Computed values

crystal	space group	system	functional	result
CsSc<sub>2</sub>SbO<sub>6</sub>	R-3	-	r2SCAN	computed band gap 4.1 eV
Bi(IO<sub>3</sub>)(SO<sub>4</sub>)	P2<sub>1</sub>/c	-	r²SCAN+rVV10	volume 14 Å³ per atom
VWTc<sub>2</sub>	Fm-3m	(331) face	PBEsol	work function 4.5 eV
K<sub>6</sub>(XeO<sub>6</sub>)(O<sub>2</sub>)	P-1	-	HSE06	computed least direct gap 2.33 eV